Calculated properties

scalar-relativistic PBE0 gives an isolated pair of neutral N and Pt atoms (lowest electronic state found, head-on collision, by centre-of-mass energy) (remark: not checked against measurements) an internuclear separation at closest approach for E = 300 eV of 0.671 Å, an internuclear separation at closest approach for E = 1000 eV of 0.4704 Å and an internuclear separation at closest approach for E = 3000 eV of 0.3165 Å.

PBEsol at r2SCAN's lattice predicts that C on Al's site next to Zn on Al's site in alpha-Al2O3 in R-3c (charge +2, C1 symmetry, local vibrational mode: the 2nd highest of 3) (remark: its lab check passed, but had no case like this) has a harmonic frequency of 1354 1/cm.

RPBE at r2SCAN's lattice gives a pair made of boron substituting for silicon and a vacant nitrogen site in β-Si3N4 in P6_3/m, hexagonal (charge +2, Cs symmetry, local vibrational mode: the only one, mainly a stretch of N-B) (remark: may lie within the host's longitudinal optical band) a harmonic frequency of 1178 1/cm.

RPBE ΔSCF on r2SCAN+rVV10 geometries predicts that an S atom (bonded to H and C, and to Ni of the surface) of intact adsorbed BuSH on pristine NiAl (110) facet (adsorption density 1.08 nm⁻²) (remark: not checked against measurements) has a core-level S 2p3/2 binding-energy shift (relative to S bonded to H and C in gaseous BuSH, after adding the adsorbate-free surface's work function) of -0.78 eV.

DD-r2SCAN predicts that a vacant zinc site in ZnO (M_tot = 2 μ_B at q = 0, M_tot = 1 μ_B at q = -1) (remark: such values missed their lab check) has a vertical emission energy for radiative capture of an electron by the defect in charge state 0 of 1.13 eV, a vertical photoionization energy for electron emission from charge state -1 of 2.82 eV, a vertical photoluminescence energy for hole capture at charge -1 of 0.52 eV and a vertical excitation energy from the VBM to the defect level, initial charge state 0 of 2.22 eV.

r2SCAN ΔSCF gives a hydroxyl's O at interstitial H (charge -1; with two electrons trapped on metals) in amorphous InGaZnO4 of low density (4.75 g/cm³) (remark: a learned potential made the glass; some sites may ionize in a larger cell; some sites include a lasting rearrangement of the glass; most sites are probably less stable than at charge +1) a 1-standard-deviation spread of the O 1s XPS chemical shift over 32 sites of 0.51 eV.

RPBE ΔSCF on r2SCAN+rVV10 geometries predicts that a surface Al atom (bonded to 6 Ru and 3 Al, and to 2 C and Cr of the adsorbate; 0.1 Å below the adsorbate-free surface's top heavy atom) beside reacted Cr(CO)6 (split into C5CrO5 (on Al and Ru) and CO (on Al and Ru)) on bare RuAl(110) (coverage 1.00 per nm²) (remark: its lab check passed, but had no case like this; other products may be lower) has an Al 2p3/2 core-level shift with respect to the substrate line of 0.64 eV.

ωB97M-V//ωB97X-D3(BJ) gives the dissociation of SiHFCl2 into SiHCl2 and F in the gas phase (remark: not checked against measurements) a BDE at 0 K of 6.66 eV.

B3LYP-D4/C-PCM with no outer waters predicts that [Pt(OH)2(H2O)4]2+ in water (octahedral coordination, spin singlet) has a d(O–H) of the most positively charged hydrogen of 0.980 Å, a ZPE of 348.4 kJ/mol and a coordination number of Pt of 6.

ωB97M-V/SMD//B3LYP-D4 predicts that HBr attack on a Zr(OH)3-OZr(OH)3 cluster representing ZrO2 with Zr–O bond rupture in aqueous medium (3 additional explicit water molecules, 1 M preassociated etchant, incoming ligand binds to the metal first) (remark: this method missed its lab check; the metal has fewer neighbors than in many solids, so may react far more easily than its film; the metal may hold too few waters; ωB97M-V's barriers on metals are below measured ones; forms with a further bridge, which can be much lower, were left out) has a Gibbs energy of activation at 25 °C taken as the largest increase from the reactants or any preceding minimum of 53.8 kJ/mol and a common logarithm of the transition-state theory (TST) rate per bond per second with 1 molar pre-associated etchant at 25 °C of 3.4.

PBEsol gives the solute element In at the (111)-oriented free surface of Pd in Fm-3m, cubic (surface: vicinal (332) (unreconstructed), step: B (close-packed, triangular microfacet), terrace width: 12.7 Å, line density: 1 In/8.2 Å of step, site: substitutional In_Pd in the step edge) a vertical position with respect to the bulk-terminated step edge (positive upward) of 0.02 Å, a lateral offset from the unrelaxed step edge toward the lower terrace of -0.04 Å and a shortest In-Pd interatomic distance of 2.73 Å.

RPBE on r2SCAN+rVV10 geometries predicts that an orthorhombic (Pca2_1) ZrO2(001) ferroelectric capacitor with N-terminated VN(111) electrodes at zero bias (8 cation layers, rock-salt VN strained to match the film, abrupt interfaces, single domain, polarization referenced to cubic fluorite) (remark: not checked against measurements; the electrode is strained by up to 5.0%; an electrode reconstructed) has an Ez in the film (+z along the out-of-plane polarization) of 2.7 MV/cm.

PBEsol on r2SCAN+rVV10 geometries gives a shorted capacitor of wurtzite Al0.67Sc0.33N (0001) between Pt(111) electrodes (8 cation planes thick, ordered alloy with zigzag chains of the rarer cation, fcc Pt strained to fit the film, abrupt single-domain model, with 1/3 N removed for each outermost cation at its top interface) (remark: not checked against measurements) a Eup − E_down per unit area of 0.49 J m-2.

PBE0-D3(BJ) gives the gas-phase reaction SnCp2 + H2O → SnCp(OH) + CpH a modulus of the imaginary harmonic frequency of the transition structure of 1030 1/cm, an internuclear distance of the partially broken O-H bond in the activated complex of 1.316 Å, an internuclear distance of the partially broken Sn-C bond in the activated complex of 3.612 Å, a forming C-H bond length in the transition state of 1.332 Å and a forming Sn-O bond length in the transition state of 2.158 Å.

PBEsol predicts that monoclinic (P21/c) Hf0.5Zr0.5O2 with La on 18.8% of the cation sites and compensating vacancies on 4.69% of the O sites (stress-free, one quasi-random Hf13Zr13La6O61 cell) (remark: not checked against measurements; the monoclinic phase is strongly distorted) has an average high-frequency dielectric constant ε∞ of 4.97.

r2SCAN predicts that an O vacancy near the nitrided SiO2/4H-SiC interface (polar faces) (5.5 Å into the amorphous SiO2 from interface 1, the Si face, (0001), of 4H-SiC against nitrided SiO2, at a site bonded to 2 Si, Fermi level at the VBM of 4H-SiC, against O2 molecules) (remark: one site in one model; not checked against measurements) has an E_form(q = 0) of 5.94 eV.

r2SCAN predicts that a Ga atom (bonded to 6 O; 3.62 Å from the defect) at interstitial H (charge -1; as H on metal; nearest metals In at 1.9 Å, In at 2.0 Å, Ga at 2.8 Å, Ga at 3.0 Å and In at 3.5 Å) in non-crystalline In–Ga–Zn oxide with [In]:[Ga]:[Zn] = 3:2:1 (remark: such values missed their lab check; a learned potential made the glass; the structure isn't a minimum in HSE06; usually not the lowest form at this charge) has a NQCC C_Q for Ga-71 of 8.2 MHz and a quadrupolar asymmetry parameter ηQ of 0.67.

r2SCAN+rVV10 predicts that yttrium- and scandium-doped Pca2_1 Hf0.5Zr0.5O2 with the two dopants on 3.12% and 3.12% of the cation sites respectively and 1.56% of the O sites vacant for charge compensation (no applied stress, Hf15Zr15YScO63 quasirandom supercell (one configuration), homogeneous reversal via polar-spacer layer interchange) has an average anion displacement relative to the cations of 0.547 Å and an effective anion charge averaged over the switching path of -1.96 e.

r2SCAN + T-matrix and Boltzmann transport gives cadmium substituting for zinc in ZnTe (uncharged defects, concentration 1×10^20 cm^-3) (remark: this method missed its lab check; a lower structure may have been missed; this charge state may not be the stable one) a lattice contribution to the thermal conductivity at 200 K of 21.6 W/m-K, a lattice contribution to the thermal conductivity at 400 K of 10.8 W/m-K and a lattice contribution to the thermal conductivity at 600 K of 6.87 W/m-K.

ωB97X-D3(BJ) predicts that gaseous AsO2Cl (name: chlorodioxoarsenic) has a mode 1 harmonic frequency (6 modes sorted low to high) of 229 1/cm, a mode 2 harmonic frequency (6 modes sorted low to high) of 244 1/cm, a mode 3 harmonic frequency (6 modes sorted low to high) of 307 1/cm, a mode 4 harmonic frequency (6 modes sorted low to high) of 461 1/cm, a mode 5 harmonic frequency (6 modes sorted low to high) of 998 1/cm and a mode 6 harmonic frequency (6 modes sorted low to high) of 1111 1/cm.

LAK on r2SCAN geometries predicts that an H atom (neighbours Ga at 1.57 Å (which has 3 O); nearest O at 2.66 and 2.73 Å) at an O vacancy holding one H (charge +1; as H on metal; the missing O was bonded to 2 Ga and 2 Zn; nearest metals Ga at 1.8 Å, Zn at 2.1 Å, Ga at 2.4 Å, Zn at 2.6 Å and Ga at 3.4 Å) in a-Ga-Zn-O (cation ratio Ga:Zn = 2:1) (remark: such values missed their lab check, which had only other elements; a learned potential made the glass) has a nuclear quadrupole coupling constant C_Q of ²H of 0.080 MHz and a quadrupolar asymmetry parameter ηQ of 0.05.

B2GP-PLYP-D3(BJ)//ωB97X-D3(BJ) predicts that gaseous SiMe(CF3) (name: methyl(trifluoromethyl)silicon) (remark: not checked against measurements) has a vertical ionization energy of 9.33 eV, an adiabatic ionization potential of 8.80 eV, an EA_vert of 1.16 eV and a vertical electron detachment energy of the anion of 1.47 eV.

r2SCAN on r2SCAN+rVV10 geometries predicts that the reaction Si-H + HF → Si-F + H2 of one molecule with one Si-H bond in a-SiC:H (42 at.% H, Si40C44H60) (for a single 1.49 Å bond chosen for its low-energy transition state, bond lengths at the attacked atom Si–H 1.49 Å and Si–C 1.85, 1.93 and 1.97 Å, departing H bound to 1 Si) (remark: not checked against measurements; the glass is a bond-switching model) has an energy of the unreacted molecule adjacent to the bond vs. the isolated molecule and guest-free glass of -0.21 eV.

r2SCAN+rVV10 on rescaled rev-vdW-DF2 geometries predicts that a single Br impurity on a subsurface Co site 1.9 Å deep in ferromagnetic Co(0001) (remark: the same calculation in rev-vdW-DF2 missed its lab check on pure metals) has a substitutional defect formation energy E_f (Br source: gaseous HBr − ½ H2, Co sink: ferromagnetic solid Co) of 3.66 eV and a solute segregation energy (zero at the corresponding site 4.0 Å deep, negative where this site is more stable) of 0.24 eV.

r2SCAN+rVV10 predicts that wurtzite Al0.67Sc0.33N alloyed with Zn and Hf at 8.33% and 8.33% of the cation sites, respectively (cell and ions relaxed to zero stress, single Al24Sc16Hf4Zn4N48 SQS cell) has a density of 4.364 g/cc, an effective IR-active phonon frequency for E ⊥ c of 585 1/cm and an effective frequency of polar phonons polarised along c of 429 1/cm.

PBEsol (partly with r2SCAN force constants) + T-matrix and Boltzmann transport gives aluminum substituting for carbon in zinc-blende SiC (net charge +3, 2 unpaired e⁻, Al relaxes off-site to a V-Al_i-like complex, no scattering by free electrons or holes) (remark: the same calculation in r2SCAN missed its lab check on dopants that give free carriers; the defect's scattering is probably a little low; leaves out scattering by the defect's spin or reorientation; may not be converged in the phonon mesh; from a small supercell, whose images affect the defect strongly) a number density of defects degrading the 300 K lattice thermal conductivity by 10% of 1.4e+18 cm⁻³ and a number density of defects degrading the 300 K lattice thermal conductivity by 50% of 2.9e+19 cm⁻³.

rev-vdW-DF2 gives CH3C(CH3)CH3* dissociation to CH3C(CH2)CH3* + H* on the TiN(100) surface exposing both N and Ti (remark: this method missed its lab check; a much lower path may exist) a forward activation barrier from the adsorbed reactant of 1.38 eV.

a mean-field microkinetic model on r2SCAN+rVV10//rev-vdW-DF2 (worse than guessing on published processes) gives thermal-mode ALD of MoSi2, step 1 MoCl4, step 2 SiH4, step 3 H2, on the Si-terminated tetragonal MoSi2(112) growth surface (doses: 10 Pa for 2 s then 100 Pa for 10 s then 100 Pa for 10 s, with 5 s purges) (remark: this model missed its lab check; some by-products' volatility is assumed; saturation is unsure, as dense layers rebuild the surface; a dose's limit may be the assumed depth at some temperatures) a bottom of the ALD process temperature window, scan of 50–400 °C of 375 °C and an ALD window upper limit (scan range 50–400 °C) of 400 °C.

r2SCAN-D4/SMD//B3LYP-D4 gives the aqueous cleavage of the Si-C bond of Si(OH)3-CH3 (a cluster model of a low-k organosilicate) by OH⁻ (3 further explicit waters, etchant at 1 mol/L, associative path) (remark: this method missed its lab check) a free energy of the pre-reaction complex with respect to the isolated reactants at 25 °C of -5.6 kJ/mol, a G(TS1) − G(separated reactants) for Si–O formation at 25 °C of 47.6 kJ/mol, a Gibbs energy of the addition intermediate at 25 °C measured from the isolated reactants of 38.0 kJ/mol, a Gibbs energy of the Si–C cleavage/H-transfer transition state (TS2) at 25 °C measured from the reactants at infinite separation of 122.9 kJ/mol and a G_rel of the product complex (25 °C, reference: infinitely separated reactants) of -104.9 kJ/mol.

HSE06 gives a pair made of a substitutional zinc impurity and a substitutional zinc impurity in Si (charge +1, spin 1/2, about C2h symmetry, nucleus: Si with 4 Si at 2.35 to 2.36 Å, 3.82 Å from the atom with the most spin, mean of 2 alike) (remark: probably depends on the cell's size; sensitive to the k-mesh; the isotropic part lacks core polarization) an isotropic part of the ²⁹Si hyperfine tensor of -3.45 MHz and an axial component b of the ²⁹Si hyperfine tensor (A∥ = a + 2b) of -2.41 MHz.

rev-vdW-DF2 predicts that an ordered monolayer of the phosphonic acid C4H11O3P (R-PO(OH)2 → RPO3* + H2, R = butyl) on pristine Ru(0001) (1-molecule cell, 3.97 molecules/nm²) (remark: this kind of calculation missed its lab check) has an adlayer thickness from the outermost atom of the uncoated surface to that of the adsorbates, disregarding hydrogen of 6.8 Å.

HSE06 predicts that adsorbed Sb atom (Sb_ad) on free-standing monolayer 1T-SnSe2 (remark: a further charge may be stable; a charge is only barely stable) has a most stable charge state for EF at midgap of 1 e, a highest accessible stable charge state q of 2 e and a smallest stable q (signed) of 0.00 e.